Calculated properties

Mg4Sc6HfZr in I4/mmm, +2% biaxial strain in the (001) plane by DFT (r2SCAN) -> relative change in the (001) interplanar spacing -2.834 %
Sc2AsSb in R-3m, +0.75% biaxial strain in the (10-10) plane by mBEEF -> cell volume per atom 23 Å3/atom
GaB3NP3 in Pm by MACE-MPA-0 (machine-learned potential) -> ΔEf -0.1 eV/atom
Ge7Si6C3 in R3m, pressurized to 3 GPa by DFT (r2SCAN) -> a-axis lattice constant 3.606 angstrom, c-axis lattice parameter 72.28 angstrom, theoretical density 4.364 g/cm^3, average nearest-neighbor distance 2.158 angstrom, minimum distance from C to its nearest neighbors 1.974 angstrom, longest C–X distance (X = first-shell neighbor) 2.163 angstrom